Mo2N [I41/amd], Mn migration by the vacancy mechanism, on Mo's site, paired with a vacancy of Mo
functional: optB86b-vdW on r2SCAN geometries
Mn magnetic moment at the saddle point: 2.11 μ_B